Simulation summary

1. trigonal Ni$_9$PtFe$_2$ (space group P$\bar{3}$m1, #164): PBE elastic stiffness coefficient c$_{13}$ 114.4 GPa, elastic stiffness coefficient c$_{33}$ 359.6 GPa, elastic stiffness coefficient c$_{44}$ 76.26 GPa, highest spin moment of any atom 2.930 μB, isotropic Poisson ratio (VRH) 0.301, polycrystalline P-wave velocity 5.638 km/s